Simulation summary

Crystal & Space group & Case & Method & Remark & Result \\
\hline
4H-carborundum & - & substitutional Zn impurity at the Si site, 4H polytype, hexagonal (h) Si site, charge -1, 1 unpaired electron, no free-carrier scattering, averaged over directions & PBEsol (partly with r2SCAN force constants) + T-matrix and Boltzmann transport & the same calculation in r2SCAN missed its lab check on dopants that give free carriers; the defect's scattering is probably a little low; leaves out scattering by the defect's spin or reorientation; rough, as its electronic state depends on the k-points; sensitive to a small gap between the defect's levels & lattice thermal conductivity at 300 K (1e17 defects/cm³) 422 W/(m K); lattice thermal conductivity at 300 K (1e18 defects/cm³) 399 W/(m K); lattice thermal conductivity at 300 K (1e19 defects/cm³) 311 W/(m K); lattice thermal conductivity at 300 K (1e20 defects/cm³) 168 W/(m K) \\
bixbyite diindium trioxide & Ia$\bar{3}$ & substitutional Ca impurity at the In site, C2-symmetric In site, charge +1, no free-carrier scattering, 1e20 defects/cm³ & PBEsol (partly with r2SCAN force constants) + T-matrix and Boltzmann transport & the same calculation in r2SCAN missed its lab check on dopants that give free carriers; the defect's scattering is probably a little low & lattice thermal conductivity at 300 K (with only the defect's force-constant change) 10.6 W/(m K) \\
zinc telluride & F$\bar{4}$3m & substitutional B impurity at the Zn site, charge +1, no free-carrier scattering, 1e20 defects/cm³ & HSE06 (partly with r2SCAN force constants) + T-matrix and Boltzmann transport & the same calculation in r2SCAN missed its lab check on dopants that give free carriers; the defect's scattering is probably a little low & lattice thermal conductivity at 300 K (free paths limited by boundaries to 20 nm) 2.44 W/(m K); lattice thermal conductivity at 300 K (free paths limited by boundaries to 100 nm) 4.90 W/(m K); lattice thermal conductivity at 300 K (free paths limited by boundaries to 1000 nm) 9.61 W/(m K) \\
beta-gallium sesquioxide & C2/m & substitutional C impurity at the O site, threefold (two tetrahedral Ga neighbors) O site, charge -1, 1 unpaired electron, no free-carrier scattering, 1e20 defects/cm³, axes b < c < a & r2SCAN + T-matrix and Boltzmann transport & this method missed its lab check on dopants that give free carriers; the defect's scattering is probably a little low; leaves out scattering by the defect's spin or reorientation & lattice thermal conductivity at 300 K (along a) 13.7 W/(m K); lattice thermal conductivity at 300 K (along b) 21.8 W/(m K); lattice thermal conductivity at 300 K (perpendicular to a and b) 17.6 W/(m K) \\
alpha-aluminum(III) oxide & R$\bar{3}$c & substitutional C impurity at the Al site, charge -1, no free-carrier scattering, 1e20 defects/cm³, averaged over directions & PBEsol (partly with r2SCAN force constants) + T-matrix and Boltzmann transport & the same calculation in r2SCAN missed its lab check on dopants that give free carriers; the defect's scattering is probably a little low & lattice thermal conductivity at 300 K (with only the defect's force-constant change) 27.1 W/(m K) \\
gallium(III) antimonide-I & - & substitutional Y impurity at the Ga site, neutral, Y relaxed off the site, like an interstitial beside a vacancy, 1e20 defects/cm³ & r2SCAN + T-matrix and Boltzmann transport & this method missed its lab check & lattice thermal conductivity at 300 K (with only the defect's mass change) 35.2 W/(m K); lattice thermal conductivity at 300 K (with only the defect's force-constant change) 11.0 W/(m K) \\
zinc-blende boron monophosphide & F$\bar{4}$3m & substitutional F impurity at the P site, charge -1, 1 unpaired electron, F relaxed off the site, no free-carrier scattering, 1e20 defects/cm³ & HSE06 (partly with r2SCAN force constants) + T-matrix and Boltzmann transport & the same calculation in r2SCAN missed its lab check on dopants that give free carriers; leaves out scattering by the defect's spin or reorientation; from a small supercell, whose images affect the defect strongly & lattice thermal conductivity at 300 K (free paths limited by boundaries to 20 nm) 25.1 W/(m K); lattice thermal conductivity at 300 K (free paths limited by boundaries to 100 nm) 50.7 W/(m K); lattice thermal conductivity at 300 K (free paths limited by boundaries to 1000 nm) 85.2 W/(m K) \\
elemental silicon-I & - & substitutional W impurity, charge -1, 1 unpaired electron, no free-carrier scattering, 1e20 defects/cm³ & r2SCAN + T-matrix and Boltzmann transport & this method missed its lab check on dopants that give free carriers; leaves out scattering by the defect's spin or reorientation; sensitive to a small gap between the defect's levels & lattice thermal conductivity at 300 K (with only the defect's mass change) 60.6 W/(m K); lattice thermal conductivity at 300 K (with only the defect's force-constant change) 103 W/(m K) \\